Calculated properties

van der Waals bilayer of MoSSe in AbA BcB registry with the S sides of its two S-Mo-Se layers facing each other, at 2 GPa vertical pressure, sites listed from the bottom up, capitals for anions by HSE06-D3(BJ) on r2SCAN+rVV10 geometries (remark: not checked against measurements) => electrostatic potential step (vacuum above minus below) -90.6 mV